First-principles data

formula  symmetry  system  method  remark  result
surface reaction CH3CH_ads → CH3_ads + CH_ads over Mo(110)  -  -  optB88-vdW//rev-vdW-DF2  not checked against measurements  reaction energy (each species adsorbed separately) -0.79 eV
NH2 on S's site in free-standing monolayer 2H-MoS2  -  -  r2SCAN+rVV10  not checked against measurements  formation energy when neutral (from N2 gas, H2 gas and α-S) 1.27 eV
polar orthorhombic (Pca21) ZrO2 with Al on 6.25% of the cation sites, Ga on 6.25% of the cation sites and compensating vacancies on 3.12% of the O sites  -  stress-free, one quasi-random Zr28Al2Ga2O62 cell, single domain, axis 1 the long one and 3 along the polarization as counted from fluorite  hybrid DFT (HSE06)  not checked against measurements; the polar phase is strongly distorted  piezoelectric constant e33 -1.15 C/m²; piezoelectric constant e31 -1.19 C/m²; piezoelectric constant e32 -1.40 C/m²; piezoelectric constant e15 -0.18 C/m²; piezoelectric constant e24 0.67 C/m²
otherwise hydrogen-covered silicon (110) face  -  band of the Si-H stretch of SiH bonded to three Si (one mode per cell) at the reacting site after the step Si2H5* → SiH* + SiH4(g) (at two bonded surface atoms (Si-Si2H5 and Si-H)), cell area 1.3 nm²  DFT-PBEsol  the product may have lower forms  harmonic wavenumber 2110 cm-1
TS2 for Si–N bond cleavage in SiF3–NH2 (silicon nitride cluster model) by HF2⁻ in water  -  3 further explicit waters, etchant at 1 mol/L, associative path; at this point: 2 H transfers  ωB97M-V/SMD//B3LYP-D4  -  Si-N Wiberg bond order (bond to the leaving group) 0.66; intrinsic atomic orbital charge on the central Si 2.04 e; intrinsic atomic orbital charge on the leaving N -0.94 e
gas-phase dissociation Ru(MeCp)2 → Ru(MeCp) + MeCp  -  -  r2SCAN-D4//ωB97X-D3(BJ)  not checked against measurements  bond dissociation energy at 0 K 5.79 eV
unsupported 8-cation-layer (011) slab cleaved from ferroelectric o-Hf0.5Zr0.5O2 (Pca21)  -  polar axis c, Hf and Zr in alternate planes, at +1.5% biaxial strain, bare, faces named by its polarization as cut  one-shot HSE06 on r2SCAN+rVV10 orbitals and geometries  not checked against measurements  energy of the equally strained crystal that it was cut from relative to the bulk monoclinic (P21/c) phase without strain 82.8 meV per cation
Ti5Si3  No. 193  Al diffusing by the vacancy mechanism, replacing titanium, with a titanium-site vacancy as its partner  optB86b-vdW on r2SCAN geometries  not checked against measurements; activation energies built on it missed their lab check  migration barrier (along [001]) 2.55 eV; upper bound on the migration barrier (in all three dimensions) 2.90 eV; top of the highest hop in which the guest moves (above the lowest guest-vacancy pair) 1.86 eV
2H-WS2  P63/mmc  N on S's site, 2H polytype, at the measured lattice, charge -1, atom: W with 1 N at 2.03 Å and 5 S at 2.41 to 2.42 Å, 2.0 Å from the defect  HSE06 ΔSCF on r2SCAN geometries  such values missed their lab check, which had only other elements  core-level W 4f binding-energy shift (relative to the perfect crystal) -0.43 eV
reaction Ti(N(CH3)2)3Cp(g) + 1/2 [Al(N(CH3)2)3]2(g) + 15/2 H2(g) → TiAl(s) + 3 HN(CH3)2(g) + 3 CH3NCH2(g) + 5 CH4(g)  -  -  rev-vdW-DF2  this method missed its lab check, putting depositions too far uphill  electronic reaction energy 0.78 eV; reaction free energy with each gas at 1 bar (200 °C) -0.86 eV; reaction free energy with each gas at 1 bar (300 °C) -1.37 eV; reaction free energy with each gas at 1 bar (400 °C) -1.85 eV
reactant complex of the gas-phase reaction HfCp2Cl2 + SiF(OH)(OSiH3)2 → Hf(OSiF(OSiH3)2)Cp2Cl + HCl  -  singlet; second reactant: a molecular model of a silanol beside a fluoride; surface modeled: silica  r2SCAN-D4//ωB97X-D3(BJ)  not checked against measurements  enthalpy at 298 K relative to the separated reactants -40.6 kJ/mol
wurtzite GaN  -  Sn(Ga)-V(Ga), N↑ − N↓ equivalent to 2 μB at q = 0 and 1 μB at q = -1  HISS  from an extrapolated curve; such barriers missed their lab check, and real ones can be far lower  classical capture barrier from the configuration-coordinate curves (electron capture at charge 0) 0.59 eV; classical capture barrier from the configuration-coordinate curves (hole capture at charge -1) 0.73 eV
a shorted capacitor of wurtzite ZnO (0001) between Rh(111) electrodes  -  8 cation planes thick, fcc Rh strained to fit the film, abrupt single-domain model, planes counted from the interface that the polarization points away from  r2SCAN+rVV10  not checked against measurements  out-of-plane polar cation-anion offset in cation plane 1 0.61 Å; out-of-plane polar cation-anion offset in cation plane 2 0.64 Å; out-of-plane polar cation-anion offset in cation plane 3 0.64 Å; out-of-plane polar cation-anion offset in cation plane 4 0.64 Å; out-of-plane polar cation-anion offset in cation plane 5 0.64 Å; out-of-plane polar cation-anion offset in cation plane 6 0.64 Å
amorphous In-Ga-Zn oxide (In:Ga:Zn = 1:2:1)  -  Ga atom (neighbours O at 1.90, 1.94, 1.96, 1.99 and 2.09 Å; nearest metal In at 2.87 Å; 3.3 Å from the defect) at interstitial H (charge 0; as H on metal; nearest metals Zn at 1.7 Å, Ga at 2.5 Å, Ga at 2.8 Å, Ga at 2.9 Å and In at 2.9 Å)  DFT (r2SCAN)  a learned potential made the glass; this method's Ga and In couplings were 30 to 70% too small in two measured radicals; the isotropic part lacks core polarization; this form is never the stable one in HSE06  isotropic ⁶⁹Ga hyperfine coupling -20.5 MHz; principal ⁶⁹Ga hyperfine value (smallest in size) -19.2 MHz; principal ⁶⁹Ga hyperfine value (middle in size) -21.0 MHz; principal ⁶⁹Ga hyperfine value (largest in size) -21.3 MHz
lithium adatom on a free-standing trigonal-prismatic (2H) WSe2 monolayer  -  -  rev-vdW-DF2  depends on the cell's size; a carrier spreads over the cell; such values missed their lab check  transition level above valence band (+1/0) 1.18 eV; transition level below conduction band (+1/0) 0.42 eV; transition level relative to the vacuum level (+1/0) -4.14 eV; transition level above valence band (0/-1) 1.85 eV; transition level below conduction band (0/-1) -0.25 eV; transition level relative to the vacuum level (0/-1) -3.47 eV
the gas-phase ligand exchange CuCl + SiH2Cl2 → CuH + SiHCl3  -  -  ωB97X-D3(BJ)  -  reaction entropy at 298 K and 1 bar -13.9 J/(mol K); zero-point contribution to the reaction enthalpy -7.9 kJ/mol
(Zn, Zr)-codoped w-AlN with Zn on 12.5% and Zr on 12.5% of cation sites  -  zero pressure, single Al36Zn6Zr6N48 SQS realization, uniform (no nucleation or domain walls) switching through the layered hexagonal structure  DFT (LDA)  not checked against measurements  switching barrier 136.5 meV per formula unit; energy of the reversed state relative to the start, with the dopants left in place -8.0 meV per formula unit; spontaneous polarization (half the charge switched along c) 120.8 μC/cm²
Si dangling bond (backed by three Si) with N in place of the Si near the interface of nitrided SiO2 on Si(001)  -  located in Si, interface 1 at a distance of 1.4 Å  DFT (r2SCAN)  one site in one model; shallow levels aren't counted  stable charge across the gap of Si 0.00 e
cubic Y2O3  No. 206  F(O) center, dopant-favourable growth limit, (Δμ_F, Δμ_O) = (-6.18, -6.46) eV with respect to the elements  r2SCAN with HSE06 band edges  not checked against measurements  formation energy with Fermi level at valence band top (charge +1) -4.23 eV; formation energy with Fermi level at valence band top (charge -1) 6.38 eV; formation energy with Fermi level in mid gap -1.40 eV
bare monoclinic ZrO2(-111)  -  C atom (in C5H7O2; bonded to 3 H and C; one of 2 alike) of reacted acetylacetone (enol) (split into C5H7O2 (on Zr) and H (on O)), coverage 0.75 per nm²  PBEsol ΔSCF on r2SCAN+rVV10 geometries  not checked against measurements; other products may be lower  core-level C 1s binding-energy shift (relative to C bonded to 3 H and C in gaseous Hacac, 1.50 Å from its heavy neighbour) -0.78 eV
the aqueous cleavage of the Si-O bond of SiF3-OSi(OH)3 (a cluster model of SiO2) by two HF  -  3 further explicit waters, etchant at 1 mol/L, its parts already together, associative path  ωB97M-V/SMD//B3LYP-D4  this method missed its lab check  Gibbs energy of the third intermediate relative to the separated reactants (adduct, 25 °C) -15.6 kJ/mol; Gibbs energy of the fourth transition state relative to the separated reactants (Si-O breaks, 25 °C) -3.0 kJ/mol; Gibbs energy of the product complex relative to the separated reactants (25 °C) -15.7 kJ/mol
TiO2 in its rutile form  -  I-4 structure, (001) layer retaining 25% of its full misfit strain on WO2  DFT (LDA)  not checked against measurements; its symmetry isn't settled  calculated band gap 1.88 eV
amorphous In-Ga-Zn-O (In:Ga:Zn = 5:1:6)  -  O atom (bonded to 2 In and 2 Zn; 3.21 Å from the defect) at interstitial H (charge +1; as a hydroxyl; nearest metals Zn at 2.6 Å, In at 2.7 Å, In at 2.7 Å, In at 2.9 Å and Zn at 2.9 Å)  HSE06 on r2SCAN geometries  such values missed their lab check; a learned potential made the glass  quadrupole coupling C_Q of ¹⁷O -3.02 MHz
dissociative electron ionisation of isolated SiCl2(OH2) (products: SiCl2, H2O⁺, 2 e⁻)  -  -  ωB97M-V//ωB97X-D3(BJ)  not checked against measurements  thermochemical threshold energy at 0 K 12.95 eV